{"formula": "rhodium tin sulfide (RhSnS3)", "sg": "P21/m", "xc": "r2SCAN+rVV10", "remark": "metallic, and in good metals electrons carry most of the heat", "B/G": 1.93, "longitudinal wave speed cL [km s⁻¹]": 3.95, "shear sound velocity [km s⁻¹]": 2.19, "average sound velocity [km s⁻¹]": 2.44, "Debye temperature (ΘD) [K]": 268, "minimum lattice thermal conductivity [W/(m K)]": 0.63}